{"compound": "kesterite copper zinc germanium sulfide", "system": "point defect Pd_Cu (site 1 of 2), substituted fraction x = 1/8", "method": "PBEsol+DMFT", "largest lasting moment of a d shell in the paramagnet [μB]": 0.023, "largest instantaneous moment of a d shell [μB]": 0.456}
{"compound": "InNi5P", "space_group": "P4/mmm, #123", "system": "point defect As_P, substituted fraction x = 1/4", "method": "DFT-PBEsol", "substitution energy [eV]": 1.22}
{"compound": "Fe5Pt4Ni", "space_group": "Pmmm", "method": "EAM (force field)", "shear modulus (Hill average) [GPa]": 47.16, "Young's modulus (Hill average) [GPa]": 130.6, "Poisson's ratio (Hill average)": 0.385, "longitudinal speed of sound in a polycrystal [km/s]": 4.112, "transverse speed of sound in a polycrystal [km/s]": 1.780, "elastic Debye temperature [K]": 258.1}
{"compound": "CaRh2Si2", "space_group": "I4/mmm, #139", "system": "point defect Ge_Si, substituted fraction x = 1/10", "method": "optB86b-vdW", "density of states within about 0.4 eV of the Fermi level [states/eV per atom]": 0.358}
{"compound": "ordered In0.6Al0.4P0.6As0.4", "space_group": "Imm2, #44", "method": "MACE-MPA-0+D3(BJ) (machine-learned potential)", "volume [Å³/atom]": 24.4}
{"compound": "Rb2LiTiCl6", "space_group": "P-3m1", "system": "(10-10) surface, 12.1 Å film", "method": "HSE12s", "surface energy [J/m2]": 0.09}
{"compound": "ZrNb3Fe4P4", "space_group": "Pm", "method": "DFT-r2SCAN", "bulk modulus [GPa]": 250}
{"compound": "cobalt phosphoselenide", "space_group": "P213, #198", "system": "point defect V_Se^0, 48-atom supercell, referenced to the pure elements", "method": "r2SCAN+rVV10", "formation energy [eV]": 3.84}
{"compound": "ordered CdSe0.5Te0.5", "space_group": "Cm, #8", "method": "r2SCAN+D3(BJ)-ATM", "calculated widest gap near the Fermi level [eV]": 0.966, "calculated gap between filled and empty levels [eV]": 0.966}
{"compound": "cubic magnesium hexafluorozirconate", "system": "point defect Ta_Zr, substituted fraction x = 1/4", "method": "TM", "calculated widest gap near the Fermi level [eV]": 6.365, "calculated gap between filled and empty levels [eV]": 0.000}
{"compound": "O8P2W", "space_group": "C2/m, #12", "system": "point defect As_P (site 1 of 2), 25% As substitution", "method": "DFT (LDA)", "calculated widest gap near the Fermi level [eV]": 2.135, "calculated gap between filled and empty levels [eV]": 2.135}
{"compound": "CoNi4 (001) surface", "space_group": "I4/m, #87", "system": "film thickness 6.9 Å", "method": "mBEEF", "magnetic moment [μB/atom]": 0.97}